Calculated properties

crystal  symmetry  theory  result
Cu6GeS8W  P6_3mc  r2SCAN shifted to the HSE06 gap  n_o(589 nm) 3.10; RI at 589 nm (along c) 3.11
Bi2HfNi4Sb2Zr2  I-42m  r2SCAN shifted to the HSE06 gap  n_o(589 nm) 5.42; RI at 589 nm (along c) 5.69
Br2LaO2Pr  P4mm  r2SCAN+rVV10 shifted to the HSE06 gap  n_o(589 nm) 2.11; RI at 589 nm (along c) 2.07
CoMnO3  C2/m  r2SCAN+U shifted to the HSE06 gap  RI at 589 nm (vibration direction 8° from a) 2.87; RI at 589 nm (along b) 3.13; refractive index approximately perpendicular to (001) at a wavelength of 589 nm 3.26